Calculated properties

Calculations on AlTiAsO6 (P321) with HSE yield a high-frequency dielectric constant ε∞ of 4.39, a lowest zone-centre optical mode frequency of 160 cm^-1 and a highest Γ-point phonon frequency including LO–TO splitting of 891 cm^-1.

With r²SCAN, we obtain for the (110) face of AlNi2Si (Fm-3m) (ISPIN = 1) an E_surf of 1.31 J/m^2.

With DD-RSH-CAM, we obtain for NiMgF6 (R-3) a computed excess of the smallest direct bandgap over the fundamental bandgap at the DD-RSH-CAM level of 0.21 eV.

With r²SCAN, we obtain for Hf5BN3 (R-3m) an average volume per atom of 13.4 Å³/atom.

With HSE, we obtain for Al2ZnAs2Te (Cmc21) a computed smallest direct gap of 2.34 eV.

Calculations on NbAl (Cmmm) with r²SCAN yield a spin polarization of the current (negative for minority spin) of 0.00 %, a lowest plasma frequency ωp along any direction of 4.73 eV, a maximum plasma frequency over all directions of 6.20 eV, a ρλ product of 11.8 10⁻¹⁶ Ω m², a ρλ along the best axis of 10.0 10⁻¹⁶ Ω m² and a product of bulk resistivity and mean free path along the least favourable axis of 14.6 10⁻¹⁶ Ω m².

With r²SCAN, we obtain for the (0001) face of Al2Nb2C (P-3m1) an electron work function of 4.18 eV.

Calculations on TaMnLa2O6 (P21/c) with r²SCAN yield an incompressibility of 160 GPa.